First-principles data

AgInSnSe2S2 [Imma] by r²SCAN+rVV10 → ρ 5.59 g/cc, E$_{hull}$ (compound itself excluded from the hull) -5 meV atom⁻¹, cohesive energy 3.51 eV per atom